{"compound": "AlTaO4(010) (Pbcn)/TiO2(100) (P42/mnm) interface", "method": "r²SCAN+rVV10 with HSE06 band edges", "hole barrier from AlTaO4 into TiO2 [eV]": 0.246, "electron barrier from TiO2 into AlTaO4 [eV]": 1.85}
{"compound": "PbTe(110) (Fm-3m)/GdScO3(001) (Pnma) interface", "method": "r²SCAN+rVV10 with HSE06 band edges", "remark": "4f levels left out", "hole barrier from PbTe into GdScO3 [eV]": 2.48, "electron barrier from GdScO3 into PbTe [eV]": -3.42}
{"compound": "CaSnO3(0001) (R-3)/BeO(0001)A (P63mc) interface", "method": "r²SCAN+rVV10 with HSE06 band edges", "hole barrier from CaSnO3 into BeO [eV]": -1.60, "electron barrier from BeO into CaSnO3 [eV]": -6.39}
{"compound": "PtS2(0001) (P-3m1)/Cu2CdSiTe4(001) (I-42m) interface", "method": "r²SCAN+rVV10 with HSE06 band edges", "hole barrier from PtS2 into Cu2CdSiTe4 [eV]": -0.701, "electron barrier from Cu2CdSiTe4 into PtS2 [eV]": -0.641}
{"compound": "BaMoO4(101) (I41/a)/TiO2(101) (P42/mnm) interface", "method": "r²SCAN+rVV10 with HSE06 band edges", "hole barrier from BaMoO4 into TiO2 [eV]": -1.32, "electron barrier from TiO2 into BaMoO4 [eV]": 0.831}
{"compound": "Na3P(0001) (P63/mmc)/BaSnO3(100) (Pm-3m) interface", "method": "r²SCAN+rVV10 with HSE06 band edges", "hole barrier from Na3P into BaSnO3 [eV]": 2.10, "electron barrier from BaSnO3 into Na3P [eV]": 0.672}
{"compound": "P42/mnm MgH2(100) on R-3m Bi2Te3(0001)", "method": "r²SCAN+rVV10 with HSE06 band edges", "hole barrier from MgH2 into Bi2Te3 [eV]": -1.60, "electron barrier from Bi2Te3 into MgH2 [eV]": 3.02}
{"compound": "CaZnF4(112) (I41/a)/GeTe(111) (Fm-3m) interface", "method": "r²SCAN+rVV10 with HSE06 band edges", "hole barrier from CaZnF4 into GeTe [eV]": -5.26, "electron barrier from GeTe into CaZnF4 [eV]": 2.28}
{"compound": "Fd-3m Si(110) on I41/amd HfSiO4(101), fit 3", "method": "r²SCAN+rVV10 with HSE06 band edges", "hole barrier from Si into HfSiO4 [eV]": 2.78, "electron barrier from HfSiO4 into Si [eV]": -3.40}
{"compound": "Pnma Ca2Sn(100) on F-43m BAs(110)", "method": "r²SCAN+rVV10 with HSE06 band edges", "hole barrier from Ca2Sn into BAs [eV]": 0.258, "electron barrier from BAs into Ca2Sn [eV]": -1.12}
{"compound": "CdSe(10-10) (P63mc)/PbBi2S4(100) (Pnma) interface", "method": "r²SCAN+rVV10 with HSE06 band edges", "hole barrier from CdSe into PbBi2S4 [eV]": 0.110, "electron barrier from PbBi2S4 into CdSe [eV]": 0.285}
{"compound": "AgGaS2(110) (I-42d)/ZrSe2(0001) (P-3m1) interface", "method": "r²SCAN+rVV10 with HSE06 band edges", "hole barrier from AgGaS2 into ZrSe2 [eV]": -0.525, "electron barrier from ZrSe2 into AgGaS2 [eV]": 0.901}